Calculated properties

transition-state theory on RPBE//r2SCAN+rVV10 predicts that the reaction AsH3(g) → AsH2* + H* (dissociative adsorption) at the two atoms of one dimer (bare Si and bare Si) on clean 2×1-reconstructed Si(001) surface with one Ge atom at the nearest like surface site to which the reaction site is not bonded (surface cell area 2.36 nm²) (remark: r2SCAN+rVV10 missed its lab check on barriers) has a log10 of the reaction rate per free site in s⁻¹ from the gas at 1 Torr and 400 °C of 1.0, a log10 of the reaction rate per free site in s⁻¹ from the gas at 1 Torr and 600 °C of 1.4, a log10 of the reaction rate per free site in s⁻¹ from the gas at 1 Torr and 800 °C of 1.6, a log10 of the reaction rate per free site in s⁻¹ from the gas at 1 Torr and 1000 °C of 1.9, a log10 k (s⁻¹) for barrier crossing from the adsorbed state, 400 °C of 9.1 and a log10 k (s⁻¹) for barrier crossing from the adsorbed state, 600 °C of 9.9.
HSE gives interstitial N in InGaZnO4 [P2/m] (with its cations ordered, in its lowest form at each charge) (remark: the supercell may bias an open shell's anisotropy; not checked against measurements) a dE_f/dε for biaxial strain in the (001) plane, tension positive, q = 0 of -25 meV/% and a strain derivative of the defect formation energy under uniaxial tension along [100], charge state 0 of -27 meV/%.
LAK + a wind-force scattering model predicts that the migration of a lattice Mo atom into a neighboring V_Mo site in AlMo3 [Pm-3n] (jump distance 3.03 Å, fractional displacement (-0.25, 0.5, -0.25)) (remark: the same calculation in r2SCAN missed its lab check; its sign is often wrong in transition metals) has an electron-wind coefficient K = Z*_wind ρ for current along the jump (negative for a push along the electron flow) of -148 μΩ cm.
rev-vdW-DF2 predicts that CCHCCHC(ads) → CCHC(ads) + CHC(ads) on Co(0001) (remark: this method missed its lab check; the barrier may be too low, as DFT didn't follow the whole path) has an energy barrier for the surface reaction from the adsorbed initial state of 1.21 eV.
r2SCAN+rVV10 gives wurtzite GaN co-doped with Mg (12.5% of cation sites) and Si (12.5% of cation sites) (fully relaxed Ga36Mg6Si6N48 supercell, one special quasi-random structure) (remark: not checked against measurements) a kt2 (electromechanical coupling) of 2.2 %.
PBEsol (partly with r2SCAN force constants) + T-matrix and Boltzmann transport predicts that N on Si's site in diamond cubic Si [Fd-3m] (charge -1, N relaxed off the site, no free-carrier scattering) (remark: the same calculation in r2SCAN missed its lab check on dopants that give free carriers; from a small supercell, whose images affect the defect strongly; sensitive to a small gap between the defect's levels) has a lattice thermal conductivity (LTC) with 1 × 10^17 defects/cm^3 at T = 300 K of 131 W/m-K, a lattice component of the thermal conductivity at 300 K with 1 × 10¹⁸ defects per cm³ of 126 W/m-K, a κ_lat(300 K) at a defect concentration of 1×10¹⁹ cm⁻³ of 101 W/m-K and a phonon thermal conductivity at 300 K and a defect density of 1 × 10²⁰ cm⁻³ of 52.2 W/m-K.
r2SCAN+rVV10 gives tetrakis(tert-butoxo)hafnium adsorbed on a full inhibitor layer of pyridine (bound by pyridine → pyridine*; 2.5 per nm²), less one molecule per cell, on bare ruthenium(0001) (1.57 nm² surface unit cell) a minimum Hf(molecule)–N(inhibitor) distance of 2.48 angstrom, a Δz of the precursor's Hf from the undisturbed layer's top heavy atom, positive above it of 2.1 angstrom and a net Bader charge of the adsorbed molecule of -0.04 e.
r2SCAN+rVV10 predicts that the band of the antisymmetric C-H stretch of CH3 bonded to C (mixed with the C-H stretch of CH2 bonded to C and N; the lower in wavenumber of 2 such; 8 modes per cell) at the reacting site after the step Hf(NEtMe)4 → Hf(NEtMe)3* + NEtMe* on bare α-quartz SiO2(0001), closed by siloxane bridges (1.4 nm² cell) (remark: such values missed their lab check in r2SCAN+rVV10; the product may have lower forms) has a harmonic vibrational frequency of the band's lowest mode of 3074 1/cm and a highest harmonic normal-mode frequency within the band of 3098 1/cm.
LAK on r2SCAN geometries gives an O atom (bonded to 4 In at 2.11 to 2.29 Å) in amorphous ternary oxide containing indium and gallium in a mole ratio of 1 to 2 (non-defective cell, melt-quench realization 2) (remark: such values missed their lab check; a learned potential made the glass) a ¹⁷O NMR quadrupolar coupling parameter C_Q of 2.39 MHz.
GGA-PBEsol gives the band of the bend of OH bonded to two Hf (the 4th highest in wavenumber of 4 such; one mode per cell) at the reacting site after the step O-H* + Hf(OMe)4 → O-Hf(OMe)3* + MeOH on hydroxylated (-111) surface of monoclinic HfO2 with 2.3 terminal OH/nm² and 2.3 bridging OH/nm² (1.3 nm² supercell) (remark: such values missed their lab check in r2SCAN+rVV10; the product may have lower forms) a band position (harmonic approximation) of 818 1/cm.
r²SCAN predicts that an In atom (neighbours O at 2.11, 2.12, 2.17, 2.20 and 2.26 Å; nearest metal In at 3.10 Å; 5.67 Å from the defect) at an O vacancy (charge +1; the missing O was bonded to 3 In; nearest metals In at 1.9 Å, In at 2.2 Å, In at 2.9 Å, Zn at 3.1 Å and Zn at 3.2 Å) in amorphous In-Zn oxide (In:Zn = 1:5) (remark: not checked against measurements; a learned potential made the glass; it may ionize in a larger cell; this method's Ga and In couplings were 30 to 70% too small in two measured radicals; the isotropic part lacks core polarization; this form is never the stable one in HSE06) has an A_iso(¹¹⁵In) of 35.3 MHz, a weakest principal hyperfine coupling to the indium-115 nucleus of 35.2 MHz, a ¹¹⁵In A-tensor principal value (middle by absolute value) of 35.2 MHz and an A_max(¹¹⁵In) (hyperfine principal value of largest magnitude) of 35.5 MHz.
RPBE//rev-vdW-DF2 predicts that the reaction Mo(CH2CHCH)Cp(CO)2* → MoCp(CO)2* + CH2CHCH* on Mo(110) has an energy barrier for the surface reaction from the adsorbed initial state of 0.44 eV.
PBEsol (partly with r2SCAN force constants) + T-matrix and Boltzmann transport predicts that the Sc_{Si} defect in 3C-CSi (1E20 defects/cc, defect charge -1, free-carrier scattering off) (remark: the same calculation in r2SCAN missed its lab check on dopants that give free carriers; the defect's scattering is probably a little low; from a small supercell, whose images affect the defect strongly) has a ⟨τph-def⁻¹⟩ at 2 THz of 0.29 ns⁻¹, a ⟨τph-def⁻¹⟩ at 3 THz of 1.9 ns⁻¹, a ⟨τph-def⁻¹⟩ at 4 THz of 11 ns⁻¹, a ⟨τph-def⁻¹⟩ at 6 THz of 280 ns⁻¹, a ⟨τph-def⁻¹⟩ at 8 THz of 110 ns⁻¹ and a ⟨τph-def⁻¹⟩ at 12 THz of 53 ns⁻¹.
ωB97M-V//ωB97X-D3(BJ) gives Cl atom loss from gaseous AsF2Cl to form AsF2 (remark: not checked against measurements) a BDE(0 K) of 3.47 eV.
GGA-PBEsol predicts that 5-atom Rh nucleus on a W(110) substrate (most stable structure located, not reacted with the substrate) (remark: the same calculation in r2SCAN+rVV10 missed its lab check) has a cluster binding energy per atom vs. separated adatoms on the surface (positive = bound) of 0.20 eV, a reaction energy for cluster(N) → cluster(N−1) + isolated adatom, all adsorbed of 0.31 eV, an energy per atom relative to the bulk metal of -0.61 eV, an energy released per atom on forming the adsorbed cluster from free gas-phase atoms (positive if exothermic) of 7.28 eV and a ΔE of fission into supported clusters of size 3 and 2 of 0.55 eV.
r²SCAN gives the H_{i} defect in ferroelectric LiO3Ta a QTAIM charge of the H atom with the defect in the +1 charge state of 0.61 e and a QTAIM charge of the H atom with the defect in the -1 charge state of -0.43 e.
HSE gives the B_{Si}–B_{Si} pair in beta-N4Si3 (charge -1, spin 1/2, about Cs symmetry, nucleus: N with 1 B at 1.59 Å and 2 Si at 1.73 Å, 2.65 Å from the atom with the most spin, mean of 2 alike) a nitrogen-14 hyperfine interaction tensor eigenvalue closest to zero of 2.09 MHz, a ¹⁴N HFC principal value Aii (second largest in magnitude) of 2.13 MHz, a largest-magnitude principal component of the nitrogen-14 hyperfine interaction of 5.55 MHz and a core-polarization correction to the ¹⁴N Fermi-contact hyperfine coupling of -0.90 MHz.
transition-state theory with Eckart tunneling on PW6B95-D3(BJ)//ωB97X-D3(BJ) gives the gas-phase reaction WF6 + Si(NH2)4 → W(NHSi(NH2)3)F5 + HF (second reactant: a molecular model of an amino group; surface modeled: silicon nitride) (remark: not checked against measurements; another of the model's groups binds in the highest saddle, which may lie too low) a log₁₀ of the rate coefficient in cm³ molecule⁻¹ s⁻¹ at 100 °C in the high-pressure limit of -23.3, a log₁₀ of the rate coefficient in cm³ molecule⁻¹ s⁻¹ at 200 °C in the high-pressure limit of -21.7, a log₁₀ of the rate coefficient in cm³ molecule⁻¹ s⁻¹ at 300 °C in the high-pressure limit of -20.6 and a log₁₀ of the rate coefficient in cm³ molecule⁻¹ s⁻¹ at 400 °C in the high-pressure limit of -19.8.
HSE06 on r2SCAN geometries gives an O atom (bonded to 1 Ga and 3 Zn; 2.90 Å from the defect) at interstitial H (charge +1; as a hydroxyl; nearest metals Zn at 2.5 Å, Zn at 2.5 Å, Zn at 2.5 Å, In at 2.6 Å and Zn at 3.1 Å) in amorphous 1:3:6 indium-gallium-zinc oxide (remark: such values missed their lab check; a learned potential made the glass; the sign means little, as η is near 1) a ¹⁷O NMR quadrupolar coupling parameter C_Q of 1.64 MHz.
harmonic transition-state theory on rev-vdW-DF2 predicts that the reaction Zn(C2H5)(acac)* → Zn(acac)* + C2H5* on Rh(111) (acac: acetylacetonate) (remark: this method missed its lab check on barriers) has a log10(kf/s⁻¹) at 200 °C of 12.6, a log10(kf/s⁻¹) at 300 °C of 12.6, a log10(kf/s⁻¹) at 400 °C of 12.6, a log₁₀(k_−1/s⁻¹), reverse step, per site with θ = 1 for each reacting adsorbate, T = 300 °C of 10.7 and a log10 of the fraction of gas-phase collisions with the surface that lead to reaction at 300 °C of 0.0.
LC-ωPBE-D3(BJ)/SMD//B3LYP-D4 with no outer waters gives the aqueous conversion of [B(C2H4NO2)(OH)2] (tetrahedral, singlet, ligand bound by 1 amine N and 1 carboxyl O) to [B(C2H5NO2)(OH)3] (tetrahedral, singlet, ligand bound by 1 carboxyl O, protonated at amine N) (balanced by liquid water; ligand, in any protonation state: glycinate) (remark: not checked against measurements) a standard Gibbs energy change at 25 °C of 30.2 kJ mol⁻¹.
r2SCAN+rVV10//rev-vdW-DF2 predicts that the reaction Al(CH3CH(CH2)CH3)3F* + TiF3* → Al(CH3CH(CH2)CH3)2F* + Ti(CH3CH(CH2)CH3)F3* on Al-terminated γ-TiAl(110) (remark: this method puts whole depositions too far uphill; the energy of spin polarization is rev-vdW-DF2's; the slab's lower magnetic state isn't used) has a ΔEr (each adsorbed species calculated separately) of -1.07 eV.
transition-state theory with Eckart tunneling on CCSD(T)//ωB97X-D3(BJ) predicts that the exchange reaction BCl3(g) + SiH4(g) → BHCl2(g) + SiH3Cl(g) (remark: not checked against measurements) has a log₁₀ of the rate coefficient in cm³ molecule⁻¹ s⁻¹ at 100 °C in the high-pressure limit of -28.0, a log₁₀ of the rate coefficient in cm³ molecule⁻¹ s⁻¹ at 200 °C in the high-pressure limit of -24.8, a log₁₀ of the rate coefficient in cm³ molecule⁻¹ s⁻¹ at 300 °C in the high-pressure limit of -22.7 and a log₁₀ of the rate coefficient in cm³ molecule⁻¹ s⁻¹ at 400 °C in the high-pressure limit of -21.1.
r2SCAN+rVV10 gives Ruddlesden-Popper Ba2TiO4 ((001) film at 0% biaxial strain, space group Fmm2, the ideal Ruddlesden-Popper cell's axes a ≤ b) (remark: not checked against measurements) a length of lattice vector a of 4.000 angstrom, a cell length b of 4.000 angstrom, a unit-cell dimension c of 13.276 angstrom, a volume per formula unit of 106.22 Å3 and an average bond angle at anions shared by neighboring octahedra of 177.1 °.